With r2SCAN, we obtain for an ultrathin sheet of MoVS$_{3}$Te (space group Pm, no. 6) (1 ML) a density of states N(E) averaged over approximately E$_{F}$ ± 0.2 eV of 0.348 states/eV per atom, a spin polarisation of the electronic states near the Fermi level of -46.28 % and a maximum site-projected spin moment of 0.836 μ_B.

Calculations on a Zn dopant on a B site in zinc blende boron monophosphide (space group F-43m, No. 216) (substituted fraction x = 1/27) with HSE06 (remark: doubtful) yield a total spin moment per cell of 0.250 μ_B and a maximum site-projected spin moment of 0.028 μ_B.

With PBEsol, we obtain for HfMoN2 (space group P-6m2) a lattice parameter a of 3.606 Å and a cell length c of 4.382 Å.

With PET-OMat-S+D3(BJ) (machine-learned potential), we obtain for an ultrathin sheet of HfSn$_{2}$Se$_{6}$ (space group C2/m, no. 12) (1 ML) a cleavage energy of 0.36 J/m².

Calculations on HfSn$_{2}$GeO$_{8}$ (space group Immm, no. 71) with SevenNet-l3i5 (machine-learned potential) yield a cell volume per atom of 12.0 Å3/atom.

With PBE, we obtain for the (001) surface of γ-TiCu (space group P4/nmm) (5.8 Å film) a N(E$_{F}$) of 2.648 states/eV per atom.

With r2SCAN, we obtain for F substituting for N in rock-salt ZrN (space group Fm-3m) (1 in 16) a density of states N(E) averaged over approximately E$_{F}$ ± 0.4 eV of 0.317 states/eV per atom.

Calculations on a lead atom occupying a hafnium lattice site (PbHf) in HfTi$_{4}$N$_{5}$ (space group R$\bar{3}$m, no. 166) (substitution level 1/4) with PBE yield a density of states N(E) averaged over approximately E$_{F}$ ± 0.4 eV of 0.401 states/eV per atom.

With PBE+D3(BJ), we obtain for a phosphorus atom occupying a sulfur lattice site (PS) (site 4 of 4) in WMoS$_{4}$ (space group R3m, no. 160) (substitution level 1/16) an energy of substitution of 1.68 eV.

Calculations on an ultrathin sheet of In$_{2}$Ga$_{2}$SSe$_{3}$ (space group Cm, no. 8) (2L) with PBE+D3(BJ) yield an average nearest-neighbour interatomic distance of 2.481 Å, a thickness between the outermost atoms of 13.33 Å and a mean interlayer distance of 8.123 Å.

Calculations on Co$_{3}$NiSi$_{8}$ (space group Cmmm, no. 65) with LDA yield a density of states N(E) averaged over approximately E$_{F}$ ± 0.4 eV of 0.250 states/eV per atom.

Calculations on W4Cr (space group R-3m) with PET-OMat-S (machine-learned potential) (remark: without LO-TO splitting) yield a highest optical phonon frequency at Γ of 253 cm⁻¹.

Calculations on SnSi2Ge (space group Fmm2) with PET-OMAD-S (machine-learned potential) yield a cell volume per atom of 25.3 Å3/atom.

Calculations on Pt$_{4}$NiPdSi$_{3}$ (space group Pm, no. 6) with r2SCAN yield a density of states N(E) averaged over approximately E$_{F}$ ± 0.4 eV of 0.219 states/eV per atom.

With LDA, we obtain for B substituting for C in Zr2CSn MAX phase (space group P63/mmc) (1 in 8) (remark: doubtful: it includes the strain energy of another functional's geometry) an energy of substitution of 0.78 eV.

With PBEsol, we obtain for the (11$\bar{2}$0) Ge$_{3}$Si surface (space group P3m1, no. 156) (5.9 Å thick hydrogen-passivated film) an IP of 5.00 eV.

With LDA, we obtain for SrPbHfRuO$_{6}$ (space group Pmmm, no. 47) a magnetic moment per atom of 0.00 Bohr magnetons per atom.

With PBEsol, we obtain for orthorhombic BaF$_{2}$ (space group Pnma, no. 62) an average electronic part of the relative permittivity of 2.628 and a directionally averaged long-wavelength refractive index of 1.621. In experiments on it, the refractive index is 1.518 (at 589 nm, 9-coordinate polymorph). In experiments on BaF2 (Fm-3m), the electronic permittivity is 2.09.

With LDA, we obtain for a sheet of Hf2TiS6 (space group C2/m) (2 layers) a conduction band minimum below the vacuum level of 5.85 eV.

Calculations on a neutral H interstitial in WMoSe2Te2 (space group P3m1) (24-atom cell, from the pure elements) with rev-vdW-DF2 yield a formation energy of 0.82 eV.

With RPBE, we obtain for YSc3Ga2N6 (space group Pmm2) (remark: doubtful: it includes the strain energy of another functional's geometry) a formation energy from the elements of -1.19 eV atom⁻¹.

With PBEsol, we obtain for the (100) surface of TiNiSi2 (space group Pmn21) (9.5 Å film) a density of states N(E) averaged over approximately E$_{F}$ ± 0.2 eV of 0.481 states/eV per atom.

Calculations on a neutral missing gallium atom (VGa) (site 2 of 3) in ScGa$_{3}$O$_{6}$ (space group Cm, no. 8) (periodic cell with 30 atoms) with PBE yield a total spin moment per cell of 3 μ_B and a maximum site-projected spin moment of 0.384 μ_B.

With PBEsol, we obtain for a neutral B vacancy (site 2 of 2) in InGaB2N4 (space group I-4) (32-atom cell) an average nearest-neighbor outward relaxation at the defect site of 0.241 Å and a maximum host-atom displacement of 0.255 Å.

Calculations on the (100) LaRhGe$_{3}$ surface (space group I4mm, no. 107) (8.8 Å slab) with r2SCAN+rVV10 (remark: doubtful: it includes the strain energy of another functional's geometry) yield an E$_{surf}$ of 1.23 J/m².

Calculations on an ultrathin sheet of In$_{5}$GaSe$_{4}$S$_{2}$ (space group Cm, no. 8) (1 ML) with PBE+D3(BJ) yield a calculated band gap E$_{g}$ of 1.68 eV.

Calculations on BaSrSi2N4 (space group Cmc21) with revPBE+D3(BJ) (remark: doubtful: it includes the strain energy of another functional's geometry) yield a formation energy from the elements of -1.31 eV atom⁻¹.

With MACE-MPA-0 (machine-learned potential), we obtain for Cu$_{3}$Al$_{2}$InO$_{6}$ (space group C2/m, no. 12) a cell volume per atom of 11.5 Å3/atom.

With PBEsol, we obtain for Co$_{2}$Si (space group Pnma, no. 62) a density of states N(E) averaged over approximately E$_{F}$ ± 0.4 eV of 0.991 states/eV per atom, a spin polarisation of the electronic states near the Fermi level of -4.07 % and a maximum site-projected spin moment of 0.302 μ_B.

With PBE, we obtain for Mg$_{2}$CaSn$_{2}$S$_{5}$ (space group I4/mmm, no. 139) a lattice parameter a of 3.995 Å, a cell length c of 27.76 Å, a density of 3.645 g/cm³, an average nearest-neighbour interatomic distance of 2.656 Å and a shortest nearest-neighbor distance of 2.525 Å.

Calculations on a neutral missing barium atom (VBa) in Ba$_{2}$ZrTiO$_{6}$ (space group Fm$\bar{3}$m, no. 225) (40-atom cell, chemical potentials of the pure elements) with r2SCAN yield a formation energy of 9.67 eV.

Calculations on the (0001) β-Si$_{3}$N$_{4}$ surface (7.3 Å slab) with r2SCAN+rVV10 (remark: doubtful: it includes the strain energy of another functional's geometry) yield an E$_{surf}$ of 3.21 J/m². Experiment gives Si3N4 (phase not stated) a mean surface energy of 1.8 J/m² (clean powder surface).